Calculated properties

compound & space group & method & E_form [eV/atom] \\
\hline
Cu2GaAlS4 & I-4, No. 82 & r2SCANh & -0.9 \\
VPt2Zn & I4/mmm, No. 139 & DFT (r2SCAN) & -0.6 \\